Simulation summary

formula	symmetry	case	theory	remark	formation enthalpy [eV]
ordered Cd₀.₇₅Zn₀.₂₅S	Cc	neutral missing S atom (v(S)) (site 2 of 4), supercell size: 32 atoms, reference: pure elements	PBEsol	-	2.67
BaCaIrGa	R3m	neutral Ga antisite on the Ir site (Ga(Ir)), supercell size: 28 atoms, reference: pure elements	PET-OMAD-S (machine-learned potential)	-	0.20
Y₂SiS	I4₁/amd	neutral interstitial S (Sᵢ), supercell size: 32 atoms, reference: pure elements	r2SCAN	-	0.38
Sn₃Ge₈Si	Cm	neutral missing Ge atom (v(Ge)) (site 8 of 8), supercell size: 36 atoms, reference: pure elements	LDA	-	1.43
Ti2NiAl	P4/mmm	neutral H interstitial, 32-atom cell, from the pure elements	mBEEF	doubtful: it includes the strain energy of another functional's geometry	-0.23
ScTi2Al4	I4/mmm	neutral Sc interstitial, 28-atom cell, from the pure elements	MACE-MPA-0 (machine-learned potential)	-	2.12
Ti₂TaNbC₃	R3m	neutral Ti antisite on the Ta site (Ti(Ta)), supercell size: 28 atoms, reference: pure elements	HSE06	doubtful: it includes the strain energy of another functional's geometry	-0.44
MgY₃Cu₈	Cm	neutral missing Cu atom (v(Cu)) (site 4 of 4), supercell size: 36 atoms, reference: pure elements	r²SCAN+D3(BJ)-ATM	doubtful: it includes the strain energy of another functional's geometry	1.35
CsSnGaF₆	P1	neutral missing F atom (v(F)) (site 4 of 6), supercell size: 27 atoms, reference: pure elements	HSE06	doubtful: it includes the strain energy of another functional's geometry	5.34
V₃Mn₂Co	P4/mmm	neutral missing Mn atom (Va(Mn)), supercell size: 24 atoms, reference: pure elements	MACE-MPA-0 (machine-learned potential)	-	2.66
LiSc2NbO6	R3	neutral Sc vacancy (site 2 of 2), 40-atom cell, from the pure elements	r²SCAN+rVV10	doubtful	14.30
Ti₂Ga₅	P4/mbm	neutral Ti antisite on the Ga site (Ti(Ga)) (site 1 of 2), Ga-rich case, periodic cell with 42 atoms	HSE06	doubtful: it includes the strain energy of another functional's geometry	2.63
SnHfNb2S8	P2/m	neutral Nb vacancy (site 1 of 2), 24-atom cell, from the pure elements	PET-OMat-S (machine-learned potential)	doubtful: it includes the strain energy of another functional's geometry	4.29
Ga₅AlAs₃Sb₃	Pm	neutral Al antisite on the Ga site (Al(Ga)) (site 5 of 5), supercell size: 24 atoms, reference: pure elements	LDA	doubtful: it includes the strain energy of another functional's geometry	-0.20
KAg₃CdC₆N₆	P312	neutral interstitial Cd (Cdᵢ), supercell size: 34 atoms, reference: pure elements	LDA	doubtful: it includes the strain energy of another functional's geometry	1.10
SrSc₂Te₄	P2₁/m	neutral missing Sr atom (v(Sr)), supercell size: 28 atoms, reference: pure elements	PET-OMat-S (machine-learned potential)	-	4.10
CaLaSe₂	P4/mmm	neutral Ca antisite on the La site (Ca(La)), supercell size: 32 atoms, reference: pure elements	r2SCAN	-	-0.18
VRh2Ga	P4/mmm	neutral Ga-on-Rh antisite, 32-atom cell, from the pure elements	MACE-MPA-0 (machine-learned potential)	-	0.79
Ba₂PdCu₃Sb₄	P-4m2	neutral missing Cu atom (v(Cu)) (4-fold site), supercell size: 30 atoms, reference: pure elements	r2SCAN	-	0.16
CsKCdSn	Amm2	neutral missing Cs atom (v(Cs)), supercell size: 32 atoms, reference: pure elements	r²SCAN+D3(BJ)-ATM	-	1.38
Ta₂NbMoCo₁₂	C2	neutral missing Co atom (v(Co)) (site 1 of 6), supercell size: 32 atoms, reference: pure elements	MACE-MPA-0 (machine-learned potential)	-	1.67
Fe₃Pt₄Ni₅	P-4m2	neutral missing Pt atom (v(Pt)) (next to 4 Fe and 8 Ni), supercell size: 48 atoms, reference: pure elements	PET-OMat-S (machine-learned potential)	-	2.35
MgCd5S2Te4	Cm	neutral S vacancy (next to 2 Cd and 2 Mg), 24-atom cell, from the pure elements	PBEsol	-	3.10
ordered GeSe₀.₇₅Te₀.₂₅	Pm	neutral Se antisite on the Te site (Se(Te)), supercell size: 32 atoms, reference: pure elements	vdW-DF	doubtful: it includes the strain energy of another functional's geometry	-0.74